crystal, space group, functional, shear modulus G [GPa], modulus of elasticity in tension [GPa]
ZrTe, P6_3/mmc, r2SCAN meta-GGA, 56, 141
SiPN3, Pna2_1, r2SCAN meta-GGA, 116, 275
Ta4V5Cr3, P-6m2, r2SCAN meta-GGA, 85, 226
Li3Sr2CaAs3, P-6m2, r2SCAN meta-GGA, 29.4, 72